## PbMn2O6 (space group P-31m)
r2SCAN+U results
largest atomic moment: 2.55 μB
magnetisation: 0.00 T
lead of parallel spins over the best other order: -1 meV per magnetic atom